Calculated properties

CGaMo2 (C2/m, No. 12) / HSE06 hybrid DFT / computed band gap Eg: 0.00 eV; vs experiment: CGaMo2 (MAX phase): band gap = 0 eV (a metal, no gap)
Fe4Ga5Ni (P4/mmm, No. 123) / DFT (PBEsol) / atomic volume: 11.8 A^3/atom
Cd4Zn2S3Se3 (C2/m) / r2SCAN meta-GGA / electronic DOS in a window of about ±0.4 eV centered on the Fermi energy: 0.105 states/eV per atom
AsSbZn (P213, No. 198), pressurized to 1 GPa / DFT (PBEsol) / electronic DOS in a window of about ±0.4 eV centered on the Fermi energy: 0.499 states/eV per atom
KCN (potassium cyanide) (R3m, No. 160), pressurized to 20 GPa / MACE-MPA-0+D3(BJ) (machine-learned potential) / atomic volume: 13.5 A^3/atom
CdClI (P21/m, No. 11), +3.6% [001] uniaxial strain, lateral dimensions fixed / rev-vdW-DF2 / energy relative to the unstrained structure: 5.229 meV/atom / stress along the uniaxial loading direction (positive for tension): 1.442 GPa
BCMn4 (P4/mbm, No. 127) / PET-OMat-S (machine-learned potential) / atomic volume: 8.7 A^3/atom
fcc palladium / DFT (PBEsol) / mass per unit volume: 12.16 g/cm3 / average nearest-neighbor distance ⟨dNN⟩: 2.739 angstrom / a-axis lattice constant: 3.873 angstrom / mean distance between the palladium site and the 12 closest atoms: 2.739 angstrom; vs experiment: density = 12.02 g/cm³ (wrought metal), a = 3.89 Å (fcc, 298 K)
CO2 (carbon dioxide) (P42/mnm, No. 136) / HSE06+D3 / computed Eg (direct): 8.741 eV / reciprocal of the direction-averaged inverse hole effective mass: 3.437 m_0 / optical transition energy (median): 11.38 eV
AsB4BiSb2 (Amm2, No. 38) / DFT (PBEsol) / average electron effective mass: 0.31 m_0
AlPdTi (P63/mmc, No. 194) / HSE06 hybrid DFT / atomic volume: 15.1 A^3/atom
tetragonal strontium nickel tungstate / HSEsol / magnetic moment per atom: 0.20 μB/atom
elpasolite Cs2F6InNa / G0W0+BSE / ground-state direct-exciton binding energy: 2.266 eV / lowest dipole-allowed exciton energy: 7.402 eV / refractive index at λ = 589 nm from the Bethe–Salpeter equation: 1.500
Sr3Al2O6 (tristrontium aluminate) (I4/mmm, No. 139) / MS0 (remark: doubtful: it includes the strain energy of another functional's geometry) / formation energy from the elements: -3.10 eV per atom; vs experiment: Sr3Al2O6 (Pa-3): formation enthalpy = -844.79 kcal/mol (298 K)
TiNb5Si3 (R3) / PET-OMat-S (machine-learned potential) / formation energy from the elements: -0.07 eV per atom
tetragonal GaMn3 / r2SCAN meta-GGA (remark: not the ground state; doubtful) / atomic volume: 12.9 A^3/atom